[r2SCAN] Cs2MnSnTe4 (P-1), Fe substituting for Mn, 1 in 4: ΔE_sub = 1.3 eV
[AM05] tetragonal CaRh₄P₃ (No. 123), point defect Fe_{Rh}, 1/16 substitution (remark: doubtful: it includes the strain energy of another functional's geometry): ΔE_sub = 0.4 eV
[r²SCAN+SOC] orthorhombic CaYAu₂Ga₄ (No. 38), point defect Zr_{Ca}, 1/4 substitution (remark: doubtful: it includes the strain energy of another functional's geometry): ΔE_sub = 0.7 eV
[PET-OMat-S (machine-learned potential)] 4Ha-niobium(IV) selenide, point defect Hf_{Nb} (site 3 of 3), 1/12 substitution (remark: doubtful: it includes the strain energy of another functional's geometry): ΔE_sub = -0.6 eV
[rVV10] Sn5S6Se4 (Cm), Ga substituting for Sn (next to 6 S), 1 in 10 (remark: doubtful: it relaxed to a cell whose proportions differ from the given one's by over 8%): ΔE_sub = 0.5 eV
[r2SCAN] rhombohedral InSbSnS (No. 160), point defect Mg_{In}, 1/8 substitution (remark: doubtful): ΔE_sub = -0.4 eV
[PET-OMAD-S (machine-learned potential)] InSbTe2 (R3m), Se substituting for Te (site 1 of 2), 1 in 14: ΔE_sub = -0.2 eV
[PBEsol] orthorhombic La₂Ir₃CuAl₄ (No. 21), point defect Ga_{Al} (site 2 of 3), 1/12 substitution: ΔE_sub = 0.2 eV
[LDA] orthorhombic BaP₂O₄H₄ (No. 68), point defect Cl_{O}, 1/16 substitution (remark: doubtful: it includes the strain energy of another functional's geometry): ΔE_sub = 3.9 eV
[PBEsol] Pd3Te4 (C2/m), Br substituting for Te (4-fold site), 1 in 16: ΔE_sub = 0.1 eV
[r2SCAN] hexagonal TaZn₃ (No. 194), point defect Nb_{Ta} (site 2 of 2), 1/12 substitution: ΔE_sub = -0.4 eV
[optPBE-vdW] cubic Pd₃In (No. 221), point defect Lu_{In}, 1/8 substitution: ΔE_sub = -2.0 eV
[PET-OMat-S (machine-learned potential)] tetragonal cesium sodium iron chloride (No. 139), point defect S_{Cl}, 1/18 substitution: ΔE_sub = 2.4 eV
[HSE06] rhombohedral Mg₃Zr₂ (No. 166), point defect Nb_{Zr}, 1/14 substitution: ΔE_sub = 0.7 eV
[r2SCAN] orthorhombic Ru₃Al₂B₂ (No. 65), point defect Ga_{Al}, 1/10 substitution: ΔE_sub = 0.9 eV
[vdW-DF-C09] monoclinic lanthanum sesquioxide (No. 12), point defect F_{O} (6-fold site), -1% biaxial strain in the (112̄0) plane, 1/18 doping (remark: doubtful: it includes the strain energy of another functional's geometry): ΔE_sub = 0.8 eV
[HSE06] NiAs-type titanium monosulphide, point defect Mg_{Ti}, 1/18 substitution (remark: doubtful: it includes the strain energy of another functional's geometry): ΔE_sub = 1.3 eV
[optB88-vdW] orthorhombic Ca₂MgAsSb (No. 36), point defect Na_{Ca} (9-fold site), 1/12 substitution (remark: doubtful: it includes the strain energy of another functional's geometry): ΔE_sub = 1.7 eV
[r²SCAN+SOC] Nb2CN (P63/mmc), B substituting for C, 1 in 8: ΔE_sub = 0.3 eV
[HSE06] trigonal Pb₅SnS₅Se (No. 156), point defect Ge_{Sn}, 1/4 substitution (remark: doubtful: it includes the strain energy of another functional's geometry): ΔE_sub = 0.5 eV
[MS1] hexagonal BaSi₄O₉ (No. 188), point defect Re_{Si} (4-fold site), 1/8 substitution (remark: doubtful: it includes the strain energy of another functional's geometry): ΔE_sub = 7.4 eV
[PBEsol] trigonal In₈P₄As₃Sb (No. 156), point defect Se_{As} (site 3 of 3), 1/9 substitution: ΔE_sub = 0.0 eV
[rMS-RPBEl] monoclinic BaAg₂SnS₂Se₂ (No. 5), point defect P_{Se}, 1/8 substitution (remark: doubtful: it includes the strain energy of another functional's geometry): ΔE_sub = 1.5 eV
[HSE06] orthorhombic Ca₂PtAu (No. 38), point defect Na_{Ca} (next to 4 Au and 3 Pt), 1/12 substitution: ΔE_sub = 1.2 eV
[MACE-MPA-0 (machine-learned potential)] trigonal TiTa₂WN₄ (No. 156), point defect Pb_{Ta} (site 1 of 2), 1/8 substitution: ΔE_sub = 5.6 eV
[PET-MAD-S 1.6 (machine-learned potential)] CaAu2Al (R-3m), Zr substituting for Ca, 1 in 8: ΔE_sub = 1.0 eV
[rev-vdW-DF2] tetragonal CsAgCl₃ (No. 139), point defect Ba_{Cs}, 1/6 substitution: ΔE_sub = -3.2 eV
[LDA] monoclinic Sc₆Se₂S₃ (No. 12), point defect Cl_{S} (site 2 of 2), 1/9 substitution (remark: doubtful: it includes the strain energy of another functional's geometry): ΔE_sub = 1.7 eV
[SevenNet-0+D3(BJ) (machine-learned potential)] mullite-type Bi₂Al₄O₉, point defect Zr_{Bi}, 1/4 substitution: ΔE_sub = -3.8 eV
[r2SCAN] delafossite PdCoO₂, point defect Na_{Pd}, 1/7 substitution: ΔE_sub = -0.6 eV
[SOGGA] beta-Ti₃Au (No. 223), point defect Mn_{Ti}, 1/24 substitution (remark: doubtful: it includes the strain energy of another functional's geometry): ΔE_sub = 0.6 eV
[r²SCAN+SOC] monoclinic In₇As₃Sb₄ (No. 12), point defect Hg_{In} (next to 1 As and 5 Sb), 1/21 substitution (remark: doubtful: it includes the strain energy of another functional's geometry): ΔE_sub = 0.4 eV